DFT results

According to PBEsol ΔSCF on r2SCAN+rVV10 geometries, a surface O atom (bonded to 3 Hf, and to Ge of the adsorbate; 1.0 Å below the adsorbate-free surface's top heavy atom) beside intact adsorbed GeCl4 on hydroxylated m-HfO$_2$($\bar{1}$11) with terminal and bridging OH coverages of 2.3 and 2.3 nm⁻² (adsorbed at an areal density of 0.76/nm²) (remark: its lab check passed, but had no case like this; at best metastable, as a reacted form is lower) has a core-level O 1s binding energy (from the vacuum level of the adsorbate-free surface, calibrated to one measured line) of 535.67 eV and a core-level O 1s binding-energy shift (relative to the substrate's own line) of 0.32 eV. According to PBEsol ΔSCF on r2SCAN+rVV10 geometries, an O atom (in C2HF3O2; bonded to H and C; donating an H bond to O) of reacted CF3COOH (turned into C3H4F3O2 (with CH3 from the slab, on Si)) on a-SiO$_2$ terminated by OSi(CH3)3 (2.1 nm⁻²) and OH (2.1 nm⁻²) (adsorbed at an areal density of 0.69/nm²) (remark: its lab check passed, but had no case like this; one small patch, and a learned potential made the glass; the surface is metastable, as it has a lower form; other products may be lower) has a core-level O 1s binding energy (from the vacuum level of the adsorbate-free surface, calibrated to one measured line) of 537.87 eV and a core-level O 1s binding-energy shift (relative to the substrate's own line) of 0.33 eV.